DFT results

DFT-PBE gives NiCoSi$_{4}$ (P4/mmm, tetragonal) (+1% uniaxial strain along [001]) a lowest zone-centre optic mode frequency (negative when imaginary) of 175.6 cm^-1.
DFT-PBEsol predicts that IrCuAl (F-43m) has a lowest zone-centre optic mode frequency (negative when imaginary) of 181.0 cm^-1.
DFT-PBEsol predicts that InNaS$_{2}$ (R$\bar{3}$m, rhombohedral) (+1% biaxial strain in the (0001) plane) has a lowest zone-centre optic mode frequency (negative when imaginary) of 119.8 cm^-1, a mean electronic dielectric constant ε$_{∞}$ of 6.075 and a polarization-averaged long-wavelength refractive index of 2.465.
MACE-MPA-0 (machine-learned potential) gives ZnAuInO4 (R3m) a lowest zone-centre optic mode frequency (negative when imaginary) of -122.7 cm^-1.